Within PBEsol+D3(BJ), Zn2Si2PSb2As (C2) is found to have a ΔEf of 0.07 eV atom⁻¹.
Zn6S2Te3Se (P1) was studied in Stillinger-Weber (force field), where its atomic volume equals 24.6 Å³ per atom.
Bi substituting for Nb in A15 Nb3Sn (Pm-3n) (1 in 24) was studied in DFT-PBEsol, where its substitution energy E_sub equals 1.10 eV.
PbSe(10-10) surface (P63/mmc) (3.6 Å slab) was studied in PET-OMAD-S (machine-learned potential), where its surface energy per unit area equals 0.48 J/m².
tetragonal Zr2Cu(110) surface (6.8 Å slab) was studied in DFT-r2SCAN, where its mean distance to the closest neighbouring atom equals 2.743 Å, its vertical distance between the film's topmost and bottommost nuclei equals 4.413 Å and its shortest interatomic distance equals 2.724 Å.
Within DFT-r2SCAN, BaMgSnAs2 (Cmc21) is found to have a calculated band-gap energy of 0.00 eV.
BaFe2Al9 (P6/mmm) was studied in DFT-r2SCAN, where its mean density of states in a window of roughly ±0.4 eV centred on EF equals 0.574 states/eV per atom.
Within DFT (LDA), an Ag(Rh) center (site 1 of 2) in NbRh (Pmma) (1/12 substitution) (remark: doubtful: it includes the strain energy of another functional's geometry) is found to have a substitution energy E_sub of 1.46 eV.
Within DFT-r2SCAN, Cu substituting for Pd in Co3PdN (Pm-3m) (1 in 8) is found to have a mean density of states in a window of roughly ±0.4 eV centred on EF of 0.603 states/eV per atom, a spin polarization near EF of -74.05 %, a net μ_spin per cell of 44 μB and a maximum local spin moment of 1.789 μB.
The (101) surface of BaCa (P4/nmm) (8.3 Å film) was studied in DFT (LDA), where its mean density of states in a window of roughly ±0.2 eV centred on EF equals 1.206 states/eV per atom.
PdZn5(110) surface (Amm2) (3.5 Å slab) was studied in DFT-HSE06, where its calculated band-gap energy equals 0.00 eV.
Hf3CSb(100) surface (Cmcm) (3.5 Å slab) was studied in rev-vdW-DF2 (remark: doubtful: it includes the strain energy of another functional's geometry), where its surface energy per unit area equals 2.11 J/m².
Pt6Ag5 (C2/m) was studied in DFT-PBEsol, where its mean density of states in a window of roughly ±0.4 eV centred on EF equals 0.654 states/eV per atom.
Within DFT-PBEsol, the (100) surface of Hf2ZrNbN4 (I-4m2) (4.5 Å film) is found to have a vacuum work function of 2.84 eV.
Within DFT-r2SCAN, BaZrO3(10-10) surface (R-3c) (6.8 Å slab) is found to have an E_vac − E_VBM of 5.75 eV.
Within DFT-PBEsol, KLi2LuSb2 (C2/m) is found to have an elastic-constant Debye temperature TD of 228.5 K.
tetragonal PbTiO3 (P4mm) was studied in RS-DDH, where its calculated maximum bandgap in the neighbourhood of the Fermi energy equals 3.215 eV and its calculated HOMO-LUMO gap equals 3.215 eV.
Within DFT-r2SCAN, TaTi2Fe3As3 (Amm2) is found to have a mean density of states in a window of roughly ±0.4 eV centred on EF of 0.752 states/eV per atom and an enthalpy of mixing ΔH_mix from the P-62m end members TiFeAs and TaFeAs of 18.09 meV/atom.
Within DFT-r2SCAN, LaScAl2 (Fm-3m) is found to have a unit-cell parameter a of 7.195 Å.
PtGaAl4 (I41/amd) was studied in DFT-r2SCAN, where its atomic volume equals 17.6 Å³ per atom.
A Sr(Ti) center in delta′-Ti2N (1/20 substitution) was studied in r2SCAN+D3(BJ), where its mean density of states in a window of roughly ±0.4 eV centred on EF equals 0.526 states/eV per atom.
A Lu(Y) center (13-fold site) in Y4Rh3Au (P4/mmm) (1/16 substitution) was studied in DFT-r2SCAN, where its substitution energy E_sub equals -0.11 eV.
Within r2SCAN+SOC, L12 Ni3Ge is found to have a mean density of states in a window of roughly ±0.4 eV centred on EF of 0.647 states/eV per atom.
Within r2SCAN+D3(BJ)-ATM, ZrAuGa(010) surface (Pnma) (8.0 Å slab) is found to have a mean density of states in a window of roughly ±0.2 eV centred on EF of 0.856 states/eV per atom.
Within DFT-r2SCAN, a neutral S vacancy in Cd2OS (P3m1) (36-atom cell) is found to have an average outward displacement of the defect's nearest neighbors of -0.272 Å and a maximum host-atom displacement of 0.517 Å.
Within DFT-PBEsol, a neutral V(Pt) center (4-fold site) in La2Pt3NiSi4 (P-4m2) (30-atom supercell, referenced to the pure elements) is found to have a defect formation enthalpy ΔHf of 2.71 eV.
TiSi2C3(11-20) surface (P3m1) (7.8 Å slab) was studied in DFT-HSE06, where its calculated direct band gap equals 1.553 eV.
Within DFT-r2SCAN, a neutral V(Sn) center in Sr3Ru4Sn4 (I-42m) (33-atom supercell, referenced to the pure elements) is found to have a defect formation enthalpy ΔHf of 3.02 eV.
A neutral Ca vacancy (site 2 of 2) in Ca3Pd4Al4 (I-42m) (33-atom cell) was studied in SCAN+rVV10, where its mean density of states in a window of roughly ±0.4 eV centred on EF equals 0.460 states/eV per atom.
An I(Te) center in Nb5Te4 (I4/m) (1/12 substitution) was studied in rev-vdW-DF2 (remark: doubtful: the average over energy may be far from the value at the Fermi level itself, and can even change the other way), where its mean density of states in a window of roughly ±0.4 eV centred on EF equals 0.494 states/eV per atom.
Within MACE-MPA-0 (machine-learned potential), Ca2Ta2NiPd11 (I4/mmm) is found to have a bulk modulus of 145 GPa.
Zr6Ga2Al(10-10) surface (P-62m) (6.5 Å slab) was studied in r2SCAN+SOC, where its vacuum work function equals 3.58 eV.